(11-20)-oriented Al5P3As2 surface in R3m, 7.9 Å thick; rSCAN (remark: doubtful: it includes the strain energy of another functional's geometry); surface energy σ: 0.93 J/m²
Ti2CN in P-3m1, (10-10) surface, 10.4 Å film; AM05 (remark: doubtful: it includes the strain energy of another functional's geometry); surface energy σ: 2.71 J/m²
Pt-Ga compound Pt2Ga3 in P-3m1, (0001) slab, 5.2 Å thick; WC (remark: doubtful: it includes the strain energy of another functional's geometry); surface energy σ: 1.10 J/m²
Ta-W-Mo compound TaWMo in Fmm2, (100) slab, 4.8 Å thick; DFT-PBE (remark: doubtful: it includes the strain energy of another functional's geometry); surface energy σ: 3.50 J/m²
magnesium zinc oxide (Mg3Zn2O5) in C2/m, (100) slab, 17.3 Å thick; SevenNet-l3i5 (machine-learned potential); surface energy σ: 2.13 J/m²
vacancy-ordered double perovskite cesium hexaiodotellurate(IV), (111) slab, 13.4 Å thick; SCAN (remark: doubtful: it includes the strain energy of another functional's geometry); surface energy σ: 0.07 J/m²
Nb-Al compound NbAl5 in P6_322, (10-10) slab, 8.7 Å thick; DFT-PBE; surface energy σ: 1.70 J/m²
ferric antimonate (FeSbO4) in I4_1md, (110) slab, 9.4 Å thick; DFT-PBE; surface energy σ: 0.73 J/m²
strontium chromium nitride (Sr3CrN3) in P6_3/m, (0001) slab, 10.4 Å thick; DFT-PBEsol; surface energy σ: 0.70 J/m²
HfWO4 in Pmn21, (010) surface, 9.8 Å film; DFT-r2SCAN; surface energy σ: 1.34 J/m²
(11-20)-oriented Cd5S4Se surface in R3m, 4.2 Å thick; PW91 (remark: doubtful: it includes the strain energy of another functional's geometry); surface energy σ: 0.33 J/m²
titanium vanadium oxide (TiV3O8) in Immm, (010) slab, 9.7 Å thick; SevenNet-0 (machine-learned potential); surface energy σ: 0.53 J/m²
(001)-oriented rocksalt sodium bromide surface in Fm-3m, 15.1 Å thick; DFT-r2SCAN (remark: doubtful: it includes the strain energy of another functional's geometry); surface energy σ: 0.17 J/m²; vs experiment: surface energy = 0.178 J/m² ((001) face, extrapolated to 0 K, cleavage or contact angle)
Mg-Ag-Cd compound Mg4Ag5Cd in P4/mmm, (110) slab, 9.5 Å thick; PET-OMAD-S (machine-learned potential); surface energy σ: 0.88 J/m²
(11-20)-oriented L11 CoPt surface, 6.8 Å thick; PET-OMat-S (machine-learned potential); surface energy σ: 2.18 J/m²
indium monoantimonide (InSb) in Pmmn, (010) slab, 14.6 Å thick; DFT-PBEsol (remark: doubtful: it includes the strain energy of another functional's geometry); surface energy σ: 0.46 J/m²
(100)-oriented Ti3CN2 surface in C2/m, 9.0 Å thick; PET-OMat-S (machine-learned potential); surface energy σ: 3.15 J/m²
tetragonal CrB in I41/amd, (110) surface, 5.1 Å film; DFT-PBEsol; surface energy σ: 3.36 J/m²
calcium aluminum lead silicide (CaAl2PbSi) in P3m1, (11-20) slab, 8.7 Å thick; DFT (LDA) (remark: doubtful: it includes the strain energy of another functional's geometry); surface energy σ: 0.77 J/m²
cotunnite (plumbous chloride) in Pnma, (100) slab, 11.3 Å thick; DFT-PBEsol; surface energy σ: 0.40 J/m²
(010)-oriented WMoGe2Si2 surface in Cmmm, 4.0 Å thick; PET-MAD-S 1.6 (machine-learned potential); surface energy σ: 1.65 J/m²
Pt-Cu-Sn compound PtCuSn2 in P-3m1, (11-20) slab, 4.1 Å thick; MACE-MPA-0 (machine-learned potential); surface energy σ: 0.77 J/m²
magnesium metasilicate (MgSiO3) in R3c, (11-20) slab, 9.7 Å thick; SevenNet-l3i5+D3(BJ) (machine-learned potential); surface energy σ: 1.63 J/m²
(001)-oriented bcc molybdenum surface, 11.0 Å thick; PW91 (remark: doubtful: it includes the strain energy of another functional's geometry); surface energy σ: 3.24 J/m²; vs experiment: Mo (Im-3m): mean surface energy = 1.96 J/m² (solid-vapor, at the melting point)